When A15 SnMo3 in Pm-3n (at the r2SCAN equilibrium geometry) is calculated with r2SCAN + spin-orbit coupling + Boltzmann transport with a constant mean free path (remark: the same calculation in r2SCAN missed its lab check; the mean Hall coefficient's sign depends on the scattering that is assumed), the weak-field ordinary Hall coefficient at 295 K is -0.156 ×10⁻¹⁰ m³/C.